Computed values

the aqueous oxidation of the Si-Si bond of SiH2(SiH3)-SiH3 (a cluster model of silicon) by H2O2 with HF, 3 further explicit waters, etchant at 1 mol/L, its parts already together, one-step oxidation | ωB97M-V/SMD//B3LYP-D4 (remark: this method missed its lab check) | overall free-energy barrier ΔG‡ (25 °C, largest climb from the reactants or any earlier minimum): 129.9 kJ mol⁻¹ | log10 of the Eyring rate constant per bond (s⁻¹) at 25 °C and 1 M preassociated etchant: -10.0
Si–C bond hydrolysis of the low-k SiCOH model cluster Si(OSiH₃)(OH)₂-CH₃ in liquid water, pure water, 3 explicit water molecules added, direct adduct-free alternative to the lowest pathway identified | LC-ωPBE-D3(BJ)/SMD//B3LYP-D4 (remark: this method missed its lab check) | overall free-energy barrier ΔG‡ (25 °C, largest climb from the reactants or any earlier minimum): 203.5 kJ mol⁻¹
Si nitride Si-N bond cleavage by HF + H₃O⁺ (Si(NH₂)₃-NHSi(NH₂)₃ cluster, water as solvent), explicit solvation by 3 extra waters, 1 molar etchant in preassociated form, associative channel, distinct from the lowest channel identified | ωB97M-V/SMD//B3LYP-D4 (remark: this method missed its lab check; ωB97M-V's Si-N barriers are far below those from measured etch rates) | overall free-energy barrier ΔG‡ (25 °C, largest climb from the reactants or any earlier minimum): 59.9 kJ mol⁻¹
aqueous SiF₃-OSi(OH)₂F + F⁻ reaction (Si–O cleavage, SiO₂ cluster model), 3 extra explicit H2O, [etchant] = 1 M, associative pathway | r2SCAN-D4/SMD//B3LYP-D4 (remark: this method missed its lab check) | overall free-energy barrier ΔG‡ (25 °C, largest climb from the reactants or any earlier minimum): 37.4 kJ mol⁻¹ | log10 of the Eyring rate constant per bond (s⁻¹) at 25 °C and 1 M etchant: 6.2
Zr–O bond scission in ZrF₃-OZr(OH)₃, a molecular model of ZrO₂, via acidic hydrolysis with H₃O⁺ in water, microsolvated by 3 additional H2O, c(etchant) = 1 mol/L, bond hydrolysis | LC-ωPBE-D3(BJ)/SMD//B3LYP-D4 (remark: this method missed its lab check; the metal has fewer neighbors than in many solids, so may react far more easily than its film; the metal may hold too few waters; ωB97M-V's barriers on metals are below measured ones; forms with a further bridge, which can be much lower, were left out) | overall free-energy barrier ΔG‡ (25 °C, largest climb from the reactants or any earlier minimum): 51.7 kJ mol⁻¹ | log10 of the Eyring rate constant per bond (s⁻¹) at 25 °C and 1 M etchant: 3.7
Si(OH)₃-NHSiH₃ + NH₄⁺/HF₂⁻ reaction in water (Si–N cleavage, silicon nitride cluster model), explicit solvation by 3 extra waters, 1 molar etchant in preassociated form, associative channel, distinct from the lowest channel identified | ωB97M-V/SMD//B3LYP-D4 (remark: this method missed its lab check; ωB97M-V's Si-N barriers are far below those from measured etch rates) | overall free-energy barrier ΔG‡ (25 °C, largest climb from the reactants or any earlier minimum): 60.4 kJ mol⁻¹
the aqueous cleavage of the Y-O bond of Y(OH)F(H2O)-OY(OH)2(H2O) (a cluster model of Y2O3) by HCl, 3 further explicit waters, etchant at 1 mol/L, its parts already together, a path on which the metal first binds the new group | LC-ωPBE-D3(BJ)/SMD//B3LYP-D4 (remark: this method missed its lab check; the metal has fewer neighbors than in many solids, so may react far more easily than its film; the metal may hold too few waters; ωB97M-V's barriers on metals are below measured ones; forms with a further bridge, which can be much lower, were left out) | overall free-energy barrier ΔG‡ (25 °C, largest climb from the reactants or any earlier minimum): 47.8 kJ mol⁻¹ | log10 of the Eyring rate constant per bond (s⁻¹) at 25 °C and 1 M preassociated etchant: 4.4
B–F bond rupture in [B(OH)F₂-F]⁻ on reaction with OH⁻ under aqueous conditions, 3 additional explicit water molecules, 1 M etchant, dissociative pathway | ωB97M-V/C-PCM//B3LYP-D4 (remark: this method missed its lab check; continuum solvation is poor at so high a charge) | overall free-energy barrier ΔG‡ (25 °C, largest climb from the reactants or any earlier minimum): 88.0 kJ mol⁻¹ | log10 of the Eyring rate constant per bond (s⁻¹) at 25 °C and 1 M etchant: -2.6
the aqueous cleavage of the Si-N bond of Si(NHSiH3)3-NH2 (a cluster model of silicon nitride) by water (helped by H2SO4), 3 further explicit waters, etchant at 1 mol/L, its parts already together, associative path | LC-ωPBE-D3(BJ)/SMD//B3LYP-D4 (remark: this method missed its lab check; ωB97M-V's Si-N barriers are far below those from measured etch rates) | overall free-energy barrier ΔG‡ (25 °C, largest climb from the reactants or any earlier minimum): 37.9 kJ mol⁻¹ | log10 of the Eyring rate constant per bond (s⁻¹) at 25 °C and 1 M preassociated etchant: 6.2
cleavage of the Si–H bond in the Si(SiH₃)(SnH₃)(OH)–H cluster model of SiGeSn by OH⁻ in aqueous solution, 3 extra explicit H2O, [etchant] = 1 M, associative alternative to the lowest pathway found | ωB97M-V/C-PCM//B3LYP-D4 (remark: this method missed its lab check) | overall free-energy barrier ΔG‡ (25 °C, largest climb from the reactants or any earlier minimum): 49.7 kJ mol⁻¹
Si-Ge bond breaking by H2O in the water-solvated Si(GeH₃)₃-GeH₃ cluster model of SiGe, model with 3 extra explicit waters, reacting directly in pure water without forming an adduct | ωB97M-V/C-PCM//B3LYP-D4 (remark: this method missed its lab check; rough, as its top isn't a saddle; ωB97M-V's barriers for Ge and SiGe are far above those from measured etch rates) | overall free-energy barrier ΔG‡ (25 °C, largest climb from the reactants or any earlier minimum): 164.9 kJ mol⁻¹ | log10 k (Eyring, per bond, k in s⁻¹, 25 °C, pure water): -16.1
the aqueous cleavage of the Si-C bond of Si(OSiH3)3-CH3 (a cluster model of a low-k organosilicate) by water (helped by ethylenediamine), 3 further explicit waters, etchant at 1 mol/L, associative path | PBE0-D3(BJ)/SMD//B3LYP-D4 (remark: this method missed its lab check) | overall free-energy barrier ΔG‡ (25 °C, largest climb from the reactants or any earlier minimum): 153.7 kJ mol⁻¹ | log10 of the Eyring rate constant per bond (s⁻¹) at 25 °C and 1 M etchant: -14.1
aqueous cleavage of the Si-O bond of SiF2-O in the ring SiF2O(SiH2O)2 (a cluster model of strained SiO2) by HF with H3O⁺, 3 extra explicit H2O, [preassociated etchant] = 1 M, associative mechanism | ωB97M-V/SMD//B3LYP-D4 (remark: this method missed its lab check) | overall free-energy barrier ΔG‡ (25 °C, largest climb from the reactants or any earlier minimum): 58.4 kJ mol⁻¹ | log10 of the Eyring rate constant per bond (s⁻¹) at 25 °C and 1 M preassociated etchant: 2.6
oxidation of the Ge–Si bond in SiGe (modeled by the cluster GeH₂(SiH₃)-SiH₃) by H₂O₂ combined with HF in aqueous solution, extra explicit H2O: 3, etchant: 1 M and preassociated, oxidation: single-step | PBE0-D3(BJ)/SMD//B3LYP-D4 (remark: this method missed its lab check; ωB97M-V's barriers for Ge and SiGe are far above those from measured etch rates) | overall free-energy barrier ΔG‡ (25 °C, largest climb from the reactants or any earlier minimum): 110.1 kJ mol⁻¹ | log10 of the Eyring rate constant per bond (s⁻¹) at 25 °C and 1 M preassociated etchant: -6.5
HF₂⁻-mediated Si–N bond breaking in the SiF₃-NHSiH₃ cluster model of silicon nitride in water, 3 extra explicit H2O, [etchant] = 1 M, associative pathway | ωB97M-V/SMD//B3LYP-D4 (remark: this method missed its lab check; ωB97M-V's Si-N barriers are far below those from measured etch rates) | Gibbs energy of activation at 25 °C taken as the largest increase from the reactants or any preceding minimum on or off the reaction path: 25.8 kJ mol⁻¹ | log10 of the Eyring rate constant per bond (s⁻¹) at 25 °C and 1 M etchant: 8.3
the aqueous cleavage of the B-N bond of B(NH2)(OH)-NHB(NH2)2 (a cluster model of boron nitride) by HF2⁻, 3 further explicit waters, etchant at 1 mol/L, associative path | LC-ωPBE-D3(BJ)/SMD//B3LYP-D4 (remark: this method missed its lab check) | overall free-energy barrier ΔG‡ (25 °C, largest climb from the reactants or any earlier minimum): 57.9 kJ mol⁻¹ | log10 of the Eyring rate constant per bond (s⁻¹) at 25 °C and 1 M etchant: 2.7
Si–C bond cleavage by aqueous OH⁻ in the low-k organosilicate cluster model Si(CH₃)₂(OH)-CH₃, 3 extra explicit H2O, [etchant] = 1 M, associative alternative to the lowest pathway found | DLPNO-CCSD(T)/CBS//B3LYP-D4 plus ωB97M-V/SMD solvation (remark: this method missed its lab check) | overall free-energy barrier ΔG‡ (25 °C, largest climb from the reactants or any earlier minimum): 148.3 kJ mol⁻¹
attack of aqueous F⁻, accompanied by NH₄⁺, on SiGe (modeled by the Ge(SiH₃)(OH)₂-SiH₃ cluster) with rupture of the Ge–Si bond, 3 extra explicit H2O, [preassociated etchant] = 1 M, associative mechanism | ωB97M-V/SMD//B3LYP-D4 (remark: this method missed its lab check; ωB97M-V's barriers for Ge and SiGe are far above those from measured etch rates) | overall free-energy barrier ΔG‡ (25 °C, largest climb from the reactants or any earlier minimum): 135.8 kJ mol⁻¹ | log10 of the Eyring rate constant per bond (s⁻¹) at 25 °C and 1 M preassociated etchant: -11.0
Sn–O bond scission in Sn(OH)₃-OSn(OH)₃, a molecular model of SnO₂, via acidic hydrolysis with H₃O⁺ in water, microsolvated by 4 additional H2O, c(etchant) = 1 mol/L, bond hydrolysis | ωB97M-V/C-PCM//B3LYP-D4 (remark: this method missed its lab check; the metal has fewer neighbors than in many solids, so may react far more easily than its film; the metal may hold too few waters; ωB97M-V's barriers on metals are below measured ones; forms with a further bridge, which can be much lower, were left out) | overall free-energy barrier ΔG‡ (25 °C, largest climb from the reactants or any earlier minimum): 37.4 kJ mol⁻¹ | log10 of the Eyring rate constant per bond (s⁻¹) at 25 °C and 1 M etchant: 6.2
aqueous cleavage of the Si-Si bond of SiH(OH)-SiH2 in the ring SiH(OH)(SiH2)3 (a cluster model of amorphous silicon) by OH⁻, 3 extra explicit H2O, [etchant] = 1 M, associative pathway | PBE0-D3(BJ)/SMD//B3LYP-D4 (remark: this method missed its lab check) | overall free-energy barrier ΔG‡ (25 °C, largest climb from the reactants or any earlier minimum): 56.1 kJ mol⁻¹ | log10 of the Eyring rate constant per bond (s⁻¹) at 25 °C and 1 M etchant: 3.0
aqueous Ti(OH)₃-OTi(OH)₃ + Cl⁻ reaction (Ti–O cleavage, TiO₂ cluster model), 1 M etchant, 3 more waters treated explicitly, bond from the metal to the incoming group forms first | r2SCAN-D4/SMD//B3LYP-D4 (remark: this method missed its lab check; the metal has fewer neighbors than in many solids, so may react far more easily than its film; the metal may hold too few waters; ωB97M-V's barriers on metals are below measured ones; forms with a further bridge, which can be much lower, were left out) | overall free-energy barrier ΔG‡ (25 °C, largest climb from the reactants or any earlier minimum): 62.4 kJ mol⁻¹ | log10 of the Eyring rate constant per bond (s⁻¹) at 25 °C and 1 M etchant: 1.9
breaking of the B–O bond in the [B(OH)F₂-OSiH₃]⁻ cluster model of borosilicate glass by aqueous OH⁻, 3 additional explicit water molecules, 1 M etchant, dissociative pathway | r2SCAN-D4/SMD//B3LYP-D4 (remark: this method missed its lab check; continuum solvation is poor at so high a charge) | overall free-energy barrier ΔG‡ (25 °C, largest climb from the reactants or any earlier minimum): 80.7 kJ mol⁻¹ | log10 of the Eyring rate constant per bond (s⁻¹) at 25 °C and 1 M etchant: -1.3
aqueous cleavage of the Ti-N bond of Ti(OH)3-NHTi(OH)3 (a cluster model of the oxidised surface of a nitride of Ti) by oxalic acid, 1 M etchant, 3 more waters treated explicitly, bond from the metal to the incoming group forms first | ωB97M-V/SMD//B3LYP-D4 (remark: this method missed its lab check; rough, as its top isn't a saddle; the metal has fewer neighbors than in many solids, so may react far more easily than its film; the metal may hold too few waters; ωB97M-V's barriers on metals are below measured ones; forms with a further bridge, which can be much lower, were left out) | overall free-energy barrier ΔG‡ (25 °C, largest climb from the reactants or any earlier minimum): 73.5 kJ mol⁻¹ | log10 of the Eyring rate constant per bond (s⁻¹) at 25 °C and 1 M etchant: -0.1
the aqueous cleavage of the Ge-Ge bond of GeH(OH)2-GeH3 (a cluster model of germanium) by OH⁻, 3 further explicit waters, etchant at 1 mol/L, associative path | r2SCAN-D4/SMD//B3LYP-D4 (remark: this method missed its lab check; ωB97M-V's barriers for Ge and SiGe are far above those from measured etch rates) | overall free-energy barrier ΔG‡ (25 °C, largest climb from the reactants or any earlier minimum): 61.9 kJ mol⁻¹ | log10 of the Eyring rate constant per bond (s⁻¹) at 25 °C and 1 M etchant: 2.0
the aqueous cleavage of the Si-O bond of Si(OH)2-O in the ring Si(OH)2O(SiH2O)2 (a cluster model of strained SiO2) by HF with H3O⁺, 3 further explicit waters, etchant at 1 mol/L, its parts already together, associative path | ωB97M-V/SMD//B3LYP-D4 (remark: this method missed its lab check) | overall free-energy barrier ΔG‡ (25 °C, largest climb from the reactants or any earlier minimum): 61.9 kJ mol⁻¹ | log10 of the Eyring rate constant per bond (s⁻¹) at 25 °C and 1 M preassociated etchant: 1.9
aqueous cleavage of the Hf-O bond of Hf(OH)3-OTi(OH)3 (a cluster model of doped or mixed HfO2) by HF2⁻, 1 M etchant, 3 more waters treated explicitly, bond from the metal to the incoming group forms first | ωB97M-V/SMD//B3LYP-D4 (remark: this method missed its lab check; another path, with a much lower barrier, may be taken instead; the metal has fewer neighbors than in many solids, so may react far more easily than its film; the metal may hold too few waters; ωB97M-V's barriers on metals are below measured ones; forms with a further bridge, which can be much lower, were left out) | overall free-energy barrier ΔG‡ (25 °C, largest climb from the reactants or any earlier minimum): 69.2 kJ mol⁻¹ | log10 of the Eyring rate constant per bond (s⁻¹) at 25 °C and 1 M etchant: 0.7
aqueous cleavage of the Si-Si bond of Si(SiH3)(CH3)(OH)-SiH3 (a cluster model of silicon with carbon) by OH⁻, 3 extra explicit H2O, [etchant] = 1 M, associative pathway | PBE0-D3(BJ)/SMD//B3LYP-D4 (remark: this method missed its lab check; B3LYP-D4 and ωB97M-V disagree, so the saddle may be misplaced) | overall free-energy barrier ΔG‡ (25 °C, largest climb from the reactants or any earlier minimum): 65.2 kJ mol⁻¹ | log10 of the Eyring rate constant per bond (s⁻¹) at 25 °C and 1 M etchant: 1.4
aqueous cleavage of the B-N bond of B(OH)2-NHB(NH2)2 (a cluster model of boron nitride) by H3PO4, 3 extra explicit H2O, [etchant] = 1 M, associative pathway | r2SCAN-D4/SMD//B3LYP-D4 (remark: this method missed its lab check) | overall free-energy barrier ΔG‡ (25 °C, largest climb from the reactants or any earlier minimum): 36.9 kJ mol⁻¹ | log10 of the Eyring rate constant per bond (s⁻¹) at 25 °C and 1 M etchant: 6.3
the aqueous cleavage of the Ge-Ge bond of Ge(GeH3)3-GeH3 (a cluster model of germanium) by water, 3 further explicit waters, in pure water, an alternative to the lowest path found, direct path with no adduct | r2SCAN-D4/SMD//B3LYP-D4 (remark: this method missed its lab check; ωB97M-V's barriers for Ge and SiGe are far above those from measured etch rates) | overall free-energy barrier ΔG‡ (25 °C, largest climb from the reactants or any earlier minimum): 189.3 kJ mol⁻¹
the aqueous cleavage of the Si-O bond of Si(OSiH3)F2-OSiH3 (a cluster model of SiO2) by HF, no further explicit waters, etchant at 1 mol/L, associative path | PBE0-D3(BJ)/SMD//B3LYP-D4 (remark: this method missed its lab check) | overall free-energy barrier ΔG‡ (25 °C, largest climb from the reactants or any earlier minimum): 109.3 kJ mol⁻¹ | log10 of the Eyring rate constant per bond (s⁻¹) at 25 °C and 1 M etchant: -6.3
wet-etch step in which aqueous OH⁻ breaks the Si-H bond of the silicon model cluster Si(SiH₃)₂F-H, 3 extra explicit H2O, [etchant] = 1 M, associative pathway | LC-ωPBE-D3(BJ)/SMD//B3LYP-D4 (remark: this method missed its lab check) | overall free-energy barrier ΔG‡ (25 °C, largest climb from the reactants or any earlier minimum): 51.5 kJ mol⁻¹ | log10 of the Eyring rate constant per bond (s⁻¹) at 25 °C and 1 M etchant: 3.8
Si-Si cleavage reaction between F⁻(aq) and the SiH(SiH₃)₂-SiH₃ cluster model of silicon, 3 additional explicit water molecules, 1 M etchant, direct pathway without adduct formation | DLPNO-CCSD(T)/CBS//B3LYP-D4 plus ωB97M-V/SMD solvation (remark: this method missed its lab check) | overall free-energy barrier ΔG‡ (25 °C, largest climb from the reactants or any earlier minimum): 128.5 kJ mol⁻¹ | log10 of the Eyring rate constant per bond (s⁻¹) at 25 °C and 1 M etchant: -9.7